First-principles data

When a Ga atom (bonded to 4 O at 1.81 to 1.86 Å) in amorphous InGaZnO4 with a low mass density of 5.24 g cm⁻³ (defect-free, quenched sample 7) is calculated with DFT-r2SCAN (remark: such values missed their lab check; a learned potential made the glass), the NQCC C_Q for Ga-71 is 11.5 MHz and the quadrupolar asymmetry is 0.71.